Formula; Symmetry; Theory; net magnetic moment μ [μB/atom]
MgMn₂S₄; Imma; DFT (r2SCAN); 0.00
LiCrW₂O₈; C2/c; r2SCAN+U; 0.00
TlTcCl4; P-1; r2SCAN+rVV10; 0.00
CsCrVCl₆; P312; r2SCAN+U+rVV10; 0.67
Sc₆RuSn₂; P6̄2m; DFT (r2SCAN); 0.11
TiCo2; P63/mmc; DFT (r2SCAN); 0.64
Ni3Rh2Se8; C2/m; DFT (r2SCAN); 0.00
Ti₃Co₂Si₄; C2/m; DFT (r2SCAN); 0.00
Ti₂VNi; P4/mmm; DFT (r2SCAN); 0.00
VZn₃; R3̄m; DFT (r2SCAN); 0.00
BiCoSe; Pmn2₁; DFT (r2SCAN); 0.00
Ag₃ReBr₂F₆; C2/m; DFT (r2SCAN); 0.00